First-principles data

ZnO in P63mc, wurtzite phase, strained uniaxially along the (0001) normal, zero transverse strain
functional: r2SCAN
in-plane normal stress along [2-1-10] at maximum stress (tension positive): 7.66 GPa
in-plane normal stress σ ⊥ [2-1-10] at σ_max (+ for tension): 7.66 GPa
minimum Zn–O distance at maximum stress among atoms that are neighbors in the unstrained crystal: 2.02 Å
longest Zn-O distance at maximum stress among pairs that are neighbours in the undeformed lattice: 2.21 Å